Simulation summary

According to Boltzmann equation in r2SCAN, with Rh's mass set to 40, Rh2O3 (Pbcn, No. 60) (temperature: 300, grain: 20, mass of: Rh, mass: 40.0) has a share of the lattice thermal conductivity that is tunnelling between modes at 300 K by the Boltzmann equation in r2SCAN, with one element's mass changed of 1.00 %, a share of the heat-carrying phonons' scattering that is by four-phonon collisions at 300 K by the Boltzmann equation in r2SCAN, with one element's mass changed of 2.0 %, a free path beyond which half of the heat is carried at 300 K by the Boltzmann equation in r2SCAN, with one element's mass changed of 77.7 nm, a lattice thermal conductivity along a at 300 K by the Boltzmann equation in r2SCAN, with one element's mass changed of 50.59 W/(m K), a lattice thermal conductivity along b at 300 K by the Boltzmann equation in r2SCAN, with one element's mass changed of 60.07 W/(m K) and a lattice thermal conductivity along c at 300 K by the Boltzmann equation in r2SCAN, with one element's mass changed of 59.01 W/(m K). According to Boltzmann equation in r2SCAN, with Se's mass set to 32.1, Ag3Ga3SiSe8 (P-4, No. 81) (temperature: 300, mass of: Se, mass: 32.1) has a share of the lattice thermal conductivity that is tunnelling between modes at 300 K by the Boltzmann equation in r2SCAN, with one element's mass changed of 14.83 %, a share of the heat-carrying phonons' scattering that is by four-phonon collisions at 300 K by the Boltzmann equation in r2SCAN, with one element's mass changed of 32.0 %, a free path beyond which half of the heat is carried at 300 K by the Boltzmann equation in r2SCAN, with one element's mass changed of 26.1 nm, a lattice thermal conductivity along a at 300 K by the Boltzmann equation in r2SCAN, with one element's mass changed of 0.88 W/(m K), a lattice thermal conductivity along b at 300 K by the Boltzmann equation in r2SCAN, with one element's mass changed of 0.88 W/(m K) and a lattice thermal conductivity along c at 300 K by the Boltzmann equation in r2SCAN, with one element's mass changed of 0.72 W/(m K). At the Boltzmann equation in r2SCAN, with Zn's mass set to 112.4 level, ZnBe3Te4 (P-43m, No. 215) (temperature: 300, mass of: Zn, mass: 112.4) shows a share of the lattice thermal conductivity that is tunnelling between modes at 300 K by the Boltzmann equation in r2SCAN, with one element's mass changed of 0.91 %, a share of the heat-carrying phonons' scattering that is by four-phonon collisions at 300 K by the Boltzmann equation in r2SCAN, with one element's mass changed of 7.2 %, a free path beyond which half of the heat is carried at 300 K by the Boltzmann equation in r2SCAN, with one element's mass changed of 136.8 nm, a lattice thermal conductivity along a at 300 K by the Boltzmann equation in r2SCAN, with one element's mass changed of 17.95 W/(m K), a lattice thermal conductivity along b at 300 K by the Boltzmann equation in r2SCAN, with one element's mass changed of 17.95 W/(m K) and a lattice thermal conductivity along c at 300 K by the Boltzmann equation in r2SCAN, with one element's mass changed of 17.95 W/(m K). According to Boltzmann equation in r2SCAN, with Te's mass set to 79, AgZnInTe3 (Cm, No. 8) (temperature: 300, mass of: Te, mass: 79.0) has a share of the lattice thermal conductivity that is tunnelling between modes at 300 K by the Boltzmann equation in r2SCAN, with one element's mass changed of 2.85 %, a share of the heat-carrying phonons' scattering that is by four-phonon collisions at 300 K by the Boltzmann equation in r2SCAN, with one element's mass changed of 26.4 %, a free path beyond which half of the heat is carried at 300 K by the Boltzmann equation in r2SCAN, with one element's mass changed of 129.0 nm, a lattice thermal conductivity along a at 300 K by the Boltzmann equation in r2SCAN, with one element's mass changed of 2.54 W/(m K), a lattice thermal conductivity along b at 300 K by the Boltzmann equation in r2SCAN, with one element's mass changed of 2.97 W/(m K) and a lattice thermal conductivity along c at 300 K by the Boltzmann equation in r2SCAN, with one element's mass changed of 2.33 W/(m K). According to Boltzmann equation in r2SCAN, with Al's mass set to 114.8, InAlO3 (P63/mmc) (temperature: 300, mass of: Al, mass: 114.8) has a share of the lattice thermal conductivity that is tunnelling between modes at 300 K by the Boltzmann equation in r2SCAN, with one element's mass changed of 1.00 %, a share of the heat-carrying phonons' scattering that is by four-phonon collisions at 300 K by the Boltzmann equation in r2SCAN, with one element's mass changed of 3.0 %, a free path beyond which half of the heat is carried at 300 K by the Boltzmann equation in r2SCAN, with one element's mass changed of 114.3 nm, a lattice thermal conductivity along a at 300 K by the Boltzmann equation in r2SCAN, with one element's mass changed of 32.16 W/(m K), a lattice thermal conductivity along b at 300 K by the Boltzmann equation in r2SCAN, with one element's mass changed of 32.16 W/(m K) and a lattice thermal conductivity along c at 300 K by the Boltzmann equation in r2SCAN, with one element's mass changed of 30.25 W/(m K). According to Boltzmann equation in r2SCAN, with Hg's mass set to 24.3, MgHgSi2P4 (I-4, No. 82) (temperature: 300, mass of: Hg, mass: 24.3) has a share of the lattice thermal conductivity that is tunnelling between modes at 300 K by the Boltzmann equation in r2SCAN, with one element's mass changed of 1.02 %, a share of the heat-carrying phonons' scattering that is by four-phonon collisions at 300 K by the Boltzmann equation in r2SCAN, with one element's mass changed of 12.5 %, a free path beyond which half of the heat is carried at 300 K by the Boltzmann equation in r2SCAN, with one element's mass changed of 186.3 nm, a lattice thermal conductivity along a at 300 K by the Boltzmann equation in r2SCAN, with one element's mass changed of 16.27 W/(m K), a lattice thermal conductivity along b at 300 K by the Boltzmann equation in r2SCAN, with one element's mass changed of 16.27 W/(m K) and a lattice thermal conductivity along c at 300 K by the Boltzmann equation in r2SCAN, with one element's mass changed of 17.01 W/(m K). According to Boltzmann equation in r2SCAN, with Ba's mass set to 87.6, Ba6HfO8 (Fm-3m) (temperature: 300, mass of: Ba, mass: 87.6) has a share of the lattice thermal conductivity that is tunnelling between modes at 300 K by the Boltzmann equation in r2SCAN, with one element's mass changed of 22.08 %, a share of the heat-carrying phonons' scattering that is by four-phonon collisions at 300 K by the Boltzmann equation in r2SCAN, with one element's mass changed of 12.8 %, a free path beyond which half of the heat is carried at 300 K by the Boltzmann equation in r2SCAN, with one element's mass changed of 6.4 nm, a lattice thermal conductivity along a at 300 K by the Boltzmann equation in r2SCAN, with one element's mass changed of 2.06 W/(m K), a lattice thermal conductivity along b at 300 K by the Boltzmann equation in r2SCAN, with one element's mass changed of 2.06 W/(m K) and a lattice thermal conductivity along c at 300 K by the Boltzmann equation in r2SCAN, with one element's mass changed of 2.06 W/(m K). At the Boltzmann equation in r2SCAN+rVV10, with As's mass set to 31 level, Be2Sn2AsP3 (C2, No. 5) (temperature: 300, mass of: As, mass: 31.0) shows a share of the lattice thermal conductivity that is tunnelling between modes at 300 K by the Boltzmann equation in r2SCAN, with one element's mass changed of 0.00 %, a share of the heat-carrying phonons' scattering that is by four-phonon collisions at 300 K by the Boltzmann equation in r2SCAN, with one element's mass changed of 6.0 %, a free path beyond which half of the heat is carried at 300 K by the Boltzmann equation in r2SCAN, with one element's mass changed of 395.9 nm, a lattice thermal conductivity along a at 300 K by the Boltzmann equation in r2SCAN, with one element's mass changed of 29.22 W/(m K), a lattice thermal conductivity along b at 300 K by the Boltzmann equation in r2SCAN, with one element's mass changed of 31.16 W/(m K) and a lattice thermal conductivity along c at 300 K by the Boltzmann equation in r2SCAN, with one element's mass changed of 30.23 W/(m K). At the Boltzmann equation in r2SCAN, with Zn's mass set to 24.3 level, wurtzite-derived Zn3MoN4 (temperature: 300, grain: 20, mass of: Zn, mass: 24.3) shows a share of the lattice thermal conductivity that is tunnelling between modes at 300 K by the Boltzmann equation in r2SCAN, with one element's mass changed of 1.00 %, a share of the heat-carrying phonons' scattering that is by four-phonon collisions at 300 K by the Boltzmann equation in r2SCAN, with one element's mass changed of 6.0 %, a free path beyond which half of the heat is carried at 300 K by the Boltzmann equation in r2SCAN, with one element's mass changed of 300.2 nm, a lattice thermal conductivity along a at 300 K by the Boltzmann equation in r2SCAN, with one element's mass changed of 46.60 W/(m K), a lattice thermal conductivity along b at 300 K by the Boltzmann equation in r2SCAN, with one element's mass changed of 40.78 W/(m K) and a lattice thermal conductivity along c at 300 K by the Boltzmann equation in r2SCAN, with one element's mass changed of 47.99 W/(m K). At the Boltzmann equation in r2SCAN, with Ag's mass set to 24.3 level, AgMg2GaTe4 (I-42m) (temperature: 300, mass of: Ag, mass: 24.3) shows a share of the lattice thermal conductivity that is tunnelling between modes at 300 K by the Boltzmann equation in r2SCAN, with one element's mass changed of 1.16 %, a share of the heat-carrying phonons' scattering that is by four-phonon collisions at 300 K by the Boltzmann equation in r2SCAN, with one element's mass changed of 23.7 %, a free path beyond which half of the heat is carried at 300 K by the Boltzmann equation in r2SCAN, with one element's mass changed of 136.1 nm, a lattice thermal conductivity along a at 300 K by the Boltzmann equation in r2SCAN, with one element's mass changed of 6.06 W/(m K), a lattice thermal conductivity along b at 300 K by the Boltzmann equation in r2SCAN, with one element's mass changed of 6.06 W/(m K) and a lattice thermal conductivity along c at 300 K by the Boltzmann equation in r2SCAN, with one element's mass changed of 6.04 W/(m K). According to Boltzmann equation in r2SCAN+rVV10, with Hg's mass set to 112.4, MgHgTeSe (R3m, No. 160) (temperature: 300, mass of: Hg, mass: 112.4) has a share of the lattice thermal conductivity that is tunnelling between modes at 300 K by the Boltzmann equation in r2SCAN, with one element's mass changed of 5.50 %, a share of the heat-carrying phonons' scattering that is by four-phonon collisions at 300 K by the Boltzmann equation in r2SCAN, with one element's mass changed of 35.4 %, a free path beyond which half of the heat is carried at 300 K by the Boltzmann equation in r2SCAN, with one element's mass changed of 10.7 nm, a lattice thermal conductivity along a at 300 K by the Boltzmann equation in r2SCAN, with one element's mass changed of 2.12 W/(m K), a lattice thermal conductivity along b at 300 K by the Boltzmann equation in r2SCAN, with one element's mass changed of 2.12 W/(m K) and a lattice thermal conductivity along c at 300 K by the Boltzmann equation in r2SCAN, with one element's mass changed of 1.03 W/(m K). At the Boltzmann equation in r2SCAN, with W's mass set to 24.3 level, Mg3WN4 (Pmn21, No. 31) (temperature: 300, grain: 20, mass of: W, mass: 24.3) shows a share of the lattice thermal conductivity that is tunnelling between modes at 300 K by the Boltzmann equation in r2SCAN, with one element's mass changed of 0.73 %, a share of the heat-carrying phonons' scattering that is by four-phonon collisions at 300 K by the Boltzmann equation in r2SCAN, with one element's mass changed of 2.9 %, a free path beyond which half of the heat is carried at 300 K by the Boltzmann equation in r2SCAN, with one element's mass changed of 137.1 nm, a lattice thermal conductivity along a at 300 K by the Boltzmann equation in r2SCAN, with one element's mass changed of 44.43 W/(m K), a lattice thermal conductivity along b at 300 K by the Boltzmann equation in r2SCAN, with one element's mass changed of 40.09 W/(m K) and a lattice thermal conductivity along c at 300 K by the Boltzmann equation in r2SCAN, with one element's mass changed of 47.27 W/(m K). At the Boltzmann equation in r2SCAN, with Ag's mass set to 24.3 level, Ag2ZnSiS4 (Pc, No. 7) (temperature: 300, mass of: Ag, mass: 24.3) shows a share of the lattice thermal conductivity that is tunnelling between modes at 300 K by the Boltzmann equation in r2SCAN, with one element's mass changed of 17.23 %, a share of the heat-carrying phonons' scattering that is by four-phonon collisions at 300 K by the Boltzmann equation in r2SCAN, with one element's mass changed of 22.7 %, a free path beyond which half of the heat is carried at 300 K by the Boltzmann equation in r2SCAN, with one element's mass changed of 32.6 nm, a lattice thermal conductivity along a at 300 K by the Boltzmann equation in r2SCAN, with one element's mass changed of 1.58 W/(m K), a lattice thermal conductivity along b at 300 K by the Boltzmann equation in r2SCAN, with one element's mass changed of 1.37 W/(m K) and a lattice thermal conductivity along c at 300 K by the Boltzmann equation in r2SCAN, with one element's mass changed of 1.47 W/(m K). At the Boltzmann equation in r2SCAN, with Sn's mass set to 300 level, Sn5W8O22 (P63/m, No. 176) (temperature: 300, mass of: Sn, mass: 300.0) shows a share of the lattice thermal conductivity that is tunnelling between modes at 300 K by the Boltzmann equation in r2SCAN, with one element's mass changed of 11.40 %, a share of the heat-carrying phonons' scattering that is by four-phonon collisions at 300 K by the Boltzmann equation in r2SCAN, with one element's mass changed of 12.4 %, a free path beyond which half of the heat is carried at 300 K by the Boltzmann equation in r2SCAN, with one element's mass changed of 73.1 nm, a lattice thermal conductivity along a at 300 K by the Boltzmann equation in r2SCAN, with one element's mass changed of 2.67 W/(m K), a lattice thermal conductivity along b at 300 K by the Boltzmann equation in r2SCAN, with one element's mass changed of 2.67 W/(m K) and a lattice thermal conductivity along c at 300 K by the Boltzmann equation in r2SCAN, with one element's mass changed of 2.39 W/(m K). According to Boltzmann equation in r2SCAN, with Hg's mass set to 112.4, HgZnSeS (R3m, No. 160) (temperature: 300, mass of: Hg, mass: 112.4) has a share of the lattice thermal conductivity that is tunnelling between modes at 300 K by the Boltzmann equation in r2SCAN, with one element's mass changed of 3.93 %, a share of the heat-carrying phonons' scattering that is by four-phonon collisions at 300 K by the Boltzmann equation in r2SCAN, with one element's mass changed of 34.7 %, a free path beyond which half of the heat is carried at 300 K by the Boltzmann equation in r2SCAN, with one element's mass changed of 16.6 nm, a lattice thermal conductivity along a at 300 K by the Boltzmann equation in r2SCAN, with one element's mass changed of 2.49 W/(m K), a lattice thermal conductivity along b at 300 K by the Boltzmann equation in r2SCAN, with one element's mass changed of 2.49 W/(m K) and a lattice thermal conductivity along c at 300 K by the Boltzmann equation in r2SCAN, with one element's mass changed of 1.84 W/(m K). According to Boltzmann equation in r2SCAN, with Cd's mass set to 24.3, CdCN2 (R-3m, No. 166) (temperature: 300, mass of: Cd, mass: 24.3) has a share of the lattice thermal conductivity that is tunnelling between modes at 300 K by the Boltzmann equation in r2SCAN, with one element's mass changed of 5.32 %, a share of the heat-carrying phonons' scattering that is by four-phonon collisions at 300 K by the Boltzmann equation in r2SCAN, with one element's mass changed of 28.1 %, a free path beyond which half of the heat is carried at 300 K by the Boltzmann equation in r2SCAN, with one element's mass changed of 14.1 nm, a lattice thermal conductivity along a at 300 K by the Boltzmann equation in r2SCAN, with one element's mass changed of 9.02 W/(m K), a lattice thermal conductivity along b at 300 K by the Boltzmann equation in r2SCAN, with one element's mass changed of 9.02 W/(m K) and a lattice thermal conductivity along c at 300 K by the Boltzmann equation in r2SCAN, with one element's mass changed of 13.91 W/(m K).